Simulation summary

Within DD-PBE0 on r2SCAN+rVV10 geometries, perovskite-type GdScO3 ((001) film, +1% epitaxial strain, P21/m structure) (remark: not checked against measurements; 4f levels left out) is found to have a computed band gap of 6.64 eV.
Si-doped polar orthorhombic (Pca2_1) HfO2 with Si on 6.25% of the cation sites and uncompensated vacancies on 1.56% of the O sites (zero external stress, random alloy modelled by one Hf30Si2O63 SQS) was studied in r2SCAN+rVV10 (remark: not checked against measurements), where its computed band gap (counting any defect levels) equals 1.77 eV.
Within rev-vdW-DF2 with spin-orbit coupling, a stack of α-In2Se3 (fourfold side down), α-In2Se3 (fourfold side down) and α-In2Se3 (fourfold side up) (bottom to top) in AbBcA CbBaC AcBbA stacking (bottom-up stacking notation, uppercase anions) (remark: not checked against measurements; rough, as the gap is nearly or fully closed; a negative gap means that bands overlap) is found to have a computed band gap of 0.00 eV.
La,Gd-codoped polar orthorhombic (Pca2_1) ZrO2 with La on 3.12% and Gd on 3.12% of the cation sites and compensating vacancies on 1.56% of the O sites (zero external stress, single Zr30LaGdO63 SQS cell, concerted ferroelectric switching by O migration across the cation layers via Pbcm) was studied in HSE06 on r2SCAN+rVV10 geometries (remark: 4f levels left out), where its computed band gap (at the transition state) equals 4.82 eV.